Calculated properties

Sn2ZnO3 (space group Pmn21), atomically thin sheet, 1L by HSE06+D3(BJ) (remark: doubtful) → hole conductivity effective mass (directional harmonic mean) 1.375 m_0
titanite-type CaAlSiO4F by optB86b-vdW → hole conductivity effective mass (directional harmonic mean) 2.949 m_0
Sc2BiSbO8 (space group Immm) by GGA-PBEsol → hole conductivity effective mass (directional harmonic mean) 1.590 m_0, Hill-averaged shear modulus GH 81.05 GPa, VRH Young's modulus 210.0 GPa, largest normal-mode wavenumber at the simulation cell's Brillouin-zone center 710.7 cm^-1, ΔE_mix vs. Cmmm ScBiO4 and Cmmm ScSbO4 1.644 meV per atom, VRH Poisson's ratio 0.295
K4Au4SeS7 (space group Imm2) by r²SCAN → hole conductivity effective mass (directional harmonic mean) 2.082 m_0, ΔE_mix vs. P4/mbm KAuSe2 and P4/mbm KAuS2 2.281 meV per atom
SnSi4CGe4 (space group P1) by r²SCAN → hole conductivity effective mass (directional harmonic mean) 0.162 m_0, ΔE_mix vs. I-4 Si5CGe4 and I-4 Sn5CGe4 10.17 meV per atom
CdMg3Te4 (space group Pmm2) by r²SCAN → hole conductivity effective mass (directional harmonic mean) 0.408 m_0
Ir4P5N3 (space group P1) by GGA-PBEsol (remark: doubtful: the gap is so narrow that the bands may be inverted) → hole conductivity effective mass (directional harmonic mean) 0.281 m_0
SnTiO3 (space group P21/m) by PBEsol+U → hole conductivity effective mass (directional harmonic mean) 1.461 m_0
Pb5S2I6 (space group C2/m), atomically thin sheet, 1L by vdW-DF-cx → hole conductivity effective mass (directional harmonic mean) 1.740 m_0
gamma-indium(II) selenide, atomically thin sheet, 1L by rVV10 → hole conductivity effective mass (directional harmonic mean) 3.682 m_0
MgPSe3 (space group R-3), atomically thin sheet, N = 2 layers by rVV10 → hole conductivity effective mass (directional harmonic mean) 0.573 m_0
LiZrRhSn (space group F-43m) by GGA-PBEsol → hole conductivity effective mass (directional harmonic mean) 0.941 m_0, Hill-averaged shear modulus GH 72.61 GPa, VRH Young's modulus 185.2 GPa, stiffness matrix element C11 202.1 GPa, stiffness matrix element C12 105.0 GPa
LaTaN2O (space group Fmmm) by mBJ → hole conductivity effective mass (directional harmonic mean) 2.340 m_0
Li8ZnCdN4 (space group P2/m) by r²SCAN → hole conductivity effective mass (directional harmonic mean) 1.222 m_0, median energy of optical excitations 4.681 eV
AlIn3O4 (space group Amm2) by SG4 (remark: doubtful) → hole conductivity effective mass (directional harmonic mean) 0.312 m_0
In3GaSe4 (space group Cm), atomically thin sheet, 1L by r2SCAN+rVV10 (remark: doubtful) → hole conductivity effective mass (directional harmonic mean) 5.462 m_0
K3NbO2S2 (space group Fmm2) by GGA-PBEsol → hole conductivity effective mass (directional harmonic mean) 1.837 m_0, Hill-averaged shear modulus GH 8.77 GPa, VRH Young's modulus 22.30 GPa, VRH Poisson's ratio 0.271, aggregate compressional wave velocity VP 3.408 km s⁻¹, speed of sound (shear waves, polycrystal) 1.911 km s⁻¹
W2Mo3Se10 (space group Cm), sheet, 2 layers by rVV10 → hole conductivity effective mass (directional harmonic mean) 1.252 m_0
AcAt3 (space group P63/m) by r²SCAN → hole conductivity effective mass (directional harmonic mean) 0.593 m_0
Ca2PbI6 (space group P-31m) by r²SCAN → hole conductivity effective mass (directional harmonic mean) 2.599 m_0
LuScS2Br2 (space group Pmm2), sheet, 2 layers by rVV10 → hole conductivity effective mass (directional harmonic mean) 0.452 m_0
CaTlSbCl6 (space group P312) by GGA-PBEsol → hole conductivity effective mass (directional harmonic mean) 1.443 m_0, Hill-averaged shear modulus GH 5.60 GPa, VRH Young's modulus 15.06 GPa, stiffness matrix element C11 31.39 GPa, stiffness matrix element C12 20.14 GPa
SrCaNF (space group R3m) by GGA-PBEsol (remark: doubtful) → hole conductivity effective mass (directional harmonic mean) 2.779 m_0
Y2C3N6 (space group C2/m) by BLYP (remark: doubtful) → hole conductivity effective mass (directional harmonic mean) 1.560 m_0